DFT results

Ba2IrPtSe6 in Fm-3m was studied in MS0, where its energy of formation equals -0.7 eV/atom. Cu4LiCo7 in Pmm2 was studied in SevenNet-0 (machine-learned potential), where its volume equals 11 Å³/atom. cubic AlLaO3 in Pm-3m (+2% (001) biaxial strain, out-of-plane dimension fixed) was studied in SevenNet-0 (machine-learned potential), where its energy relative to the unstrained cell equals 11.44 meV/atom and its mean in-plane stress, positive in tension equals 7.917 GPa. C4H11NO2S in Pmn21 (+3.38% shear strain between [100] and [001]) was studied in GW (G0W0 from HSE06), where its calculated smallest direct gap equals 9.852 eV. Within vdW-DF3-opt2, nevskite (BiSe) ([11-20]–[0001] shear strain: +3%) is found to have an energy relative to the unstrained cell of 2.266 meV/atom and a shear stress of 0.811 GPa. ScAl2Ga2N5 in I-4m2 was studied in HSE06+BSE, where its binding energy of the lowest direct exciton equals 0.303 eV and its refractive index at 589 nm with excitons equals 2.340. Within vdW-DF, AuNiCr2 in P4/mmm is found to have a density of states within about 0.4 eV of the Fermi level of 1.068 states/eV per atom and a largest spin moment on one atom of 2.402 μB. Within WC, PdCuMg4Ge2 in P-6m2 (+2% strain applied along the [1-100] axis) is found to have a density of states within about 0.2 eV of the Fermi level of 0.341 states/eV per atom.